transition-state theory on r2SCAN+rVV10 run on clean TiN(100), reaction [C5H7O2]* + RuCp2 → C5H5* + [C5H7O2]Ru(C5H5)* (RuCp2 = bis(cyclopentadienyl)ruthenium) at a full inhibitor layer of acetylacetone (enol) (bound by Hacac → C5H7O2* + ½ H2; 3.4 per nm²), less one molecule per cell,, surface cell area 1.78 nm², p = 10 Pa (remark: not checked against measurements; from a constrained structure, not a true saddle; the final products' energy is unknown; with estimated vibrations) finished: log10 of the net rate per site in s⁻¹, ignoring competing reactions (150 °C) = -53.3, log10 of the net rate per site in s⁻¹, ignoring competing reactions (250 °C) = -43.1, log10 of the net rate per site in s⁻¹, ignoring competing reactions (350 °C) = -36.1
transition-state theory on r2SCAN+rVV10 run on a-SiO₂ slab with 4.1 surface OH per nm², reaction OH* + OctSH → C8H17S* + H2O (OctSH = 1-octanethiol), surface cell area 2.90 nm², p = 10 Pa (remark: this method missed its lab check on sticking probabilities; one patch of a glass that a learned potential made; the slab has a lower form) finished: log10 of the net rate per site in s⁻¹, ignoring competing reactions (150 °C) = -11.9, log10 of the net rate per site in s⁻¹, ignoring competing reactions (250 °C) = -10.3, log10 of the net rate per site in s⁻¹, ignoring competing reactions (350 °C) = -9.2, log10 of the net rate per site in s⁻¹, ignoring competing reactions (450 °C) = -8.3
transition-state theory on optB88-vdW//r2SCAN+rVV10 run on a-Al₂O₃ slab with 7.2 surface OH per nm², reaction [C2H3O2]* + Mo(MeCp)(CO)2(NO) → [C2H3O2]Mo(MeCp)(CO)(NO)* + CO (Mo(MeCp)(CO)2(NO) = dicarbonyl(methylcyclopentadienyl)(nitrosyl)molybdenum) at a full inhibitor layer of acetic acid (bound by AcOH + OH* → C2H3O2* + H2O; 5.4 per nm²), less one molecule per cell,, surface cell area 1.11 nm², p = 10 Pa (remark: not checked against measurements; an unconfirmed saddle; one patch of a glass that a learned potential made; the reference layer relaxed to a lower form; the slab has a lower form; with estimated vibrations) finished: log10 of the net rate per site in s⁻¹, ignoring competing reactions (150 °C) = -10.6, log10 of the net rate per site in s⁻¹, ignoring competing reactions (250 °C) = -8.8, log10 of the net rate per site in s⁻¹, ignoring competing reactions (350 °C) = -7.5
transition-state theory on r2SCAN+rVV10 run on amorphous Si₃N₄ with 4.3×10¹⁴ cm⁻² NH₂ and 4.3×10¹⁴ cm⁻² NH, reaction Mo(NtBu)2(NMe2)2 → MoC12H30N4* (in which the surface's N-Si bond parts; Mo(NtBu)2(NMe2)2 = bis(tert-butylimido)bis(dimethylamido)molybdenum), surface cell area 2.33 nm², p = 10 Pa (remark: this method missed its lab check on sticking probabilities; its edge-sharing tetrahedra may be unusually reactive; one patch of a glass that a learned potential made; other bonds change too; the slab has a lower form; with estimated vibrations) finished: log10 of the net rate per site in s⁻¹, ignoring competing reactions (150 °C) = -8.8, log10 of the net rate per site in s⁻¹, ignoring competing reactions (250 °C) = -8.1, log10 of the net rate per site in s⁻¹, ignoring competing reactions (350 °C) = -7.6, log10 of the net rate per site in s⁻¹, ignoring competing reactions (450 °C) = -7.3
transition-state theory on rev-vdW-DF2//r2SCAN+rVV10 run on bare Ru(0001) surface, reaction HfCl4 → HfCl3* + Cl* at a full inhibitor layer of C6H6 (bound by C6H6 → C6H6*; 2.5 per nm²), less one molecule per cell,, surface cell area 1.57 nm², p = 10 Pa (remark: not checked against measurements; no saddle was found; the inhibitors move aside, over an unknown barrier; the product can fall back, so it assumes a further step that takes 1 s; the products lie above the transition state; with estimated vibrations) finished: log10 of the net rate per site in s⁻¹, ignoring competing reactions (150 °C) = -4.4, log10 of the net rate per site in s⁻¹, ignoring competing reactions (250 °C) = -3.6, log10 of the net rate per site in s⁻¹, ignoring competing reactions (350 °C) = -3.0
transition-state theory on r2SCAN+rVV10 run on amorphous HfO2 with 6.7 OH per nm², reaction O-H* + Ru(EtCp)2 → O-Ru(EtCp)* + EtCpH (Ru(EtCp)2 = bis(ethylcyclopentadienyl)ruthenium) at a full inhibitor layer of bis(dimethylamino)dimethylsilane (bound by SiMe2(NMe2)2 + H* → SiC4H12N* + C2H7N; 1.7 per nm²), 1.19 nm² cell, gas at 10 Pa (remark: not checked against measurements; a surface atom is drawn up, over an unknown barrier; an unconfirmed saddle; one patch of a glass that a learned potential made; the separated products may be too high; with estimated vibrations) finished: log10 of the net rate per site in s⁻¹, ignoring competing reactions (150 °C) = -38.8, log10 of the net rate per site in s⁻¹, ignoring competing reactions (250 °C) = -31.7, log10 of the net rate per site in s⁻¹, ignoring competing reactions (350 °C) = -26.9
transition-state theory on optB88-vdW//r2SCAN+rVV10 run on bare W(110) surface, reaction Mo(CO)6 → Mo(CO)5* + CO* at a full inhibitor layer of ethanol (bound by EtOH → C2H5O* + ½ H2; 6.7 per nm²), less one molecule per cell,, surface cell area 1.48 nm², p = 10 Pa (remark: not checked against measurements; from a constrained structure, not a true saddle; other bonds change too; the inhibitors move aside, over an unknown barrier; the reference layer relaxed to a lower form; the top may be a constrained point on the way into the layer; with estimated vibrations) finished: log10 of the net rate per site in s⁻¹, ignoring competing reactions (150 °C) = -26.4, log10 of the net rate per site in s⁻¹, ignoring competing reactions (250 °C) = -21.8, log10 of the net rate per site in s⁻¹, ignoring competing reactions (350 °C) = -18.6